Simulation summary

Cu₄Si₄YZr [P4/mmm, tetragonal] by DFT-r2SCAN -> bulk modulus B0 139 GPa
BaBi₂Ca₂O₇ [I4/mmm, tetragonal] by DFT-r2SCAN -> bulk modulus B0 111 GPa
Cu₂FeGeS₄ [Pmn2₁, orthorhombic] by DFT-r2SCAN -> bulk modulus B0 81 GPa
TiNb6Ga [Amm2] by DFT-r2SCAN -> bulk modulus B0 159 GPa